Simulation summary

## Ru3 V1 (P63/mmc)
mBEEF results
density of states within about 0.2 eV of the Fermi energy: 1.369 states/eV per atom

## Ni2Mn (P-3m1)
DFT (PBEsol) results
remark: not the ground state
density of states within about 0.2 eV of the Fermi energy: 1.425 states/eV per atom
mean carrier speed at the Fermi energy: 2.586 10⁵ m/s
spin polarization ratio near the Fermi energy: 14.59 %
largest local spin magnetic moment μ_spin: 2.637 μ_B
magnetocrystalline anisotropy K per atom (K > 0 for an easy axis): 0.161 meV atom⁻¹
K_MCA (> 0 for an easy axis): 2.369 MJ/m³

## B3 In2 N3 P2 (I-4m2)
DFT (LDA) results
density of states within about 0.2 eV of the Fermi energy: 0.297 states/eV per atom

## Hf1 Pt1 Se2 Te2 (P3m1)
DFT (LDA) results
density of states within about 0.2 eV of the Fermi energy: 0.184 states/eV per atom